Calculated properties

formula  symmetry  system  functional  defect formation enthalpy ΔH_f [eV]
rock-salt SnTe  Fm-3m  neutral Te vacancy, 32-atom cell, Te-rich  DFT (PBEsol)  2.0
Pd  Fm-3m  neutral N interstitial, 27-atom cell, from the pure elements  DFT (PBEsol)  1.3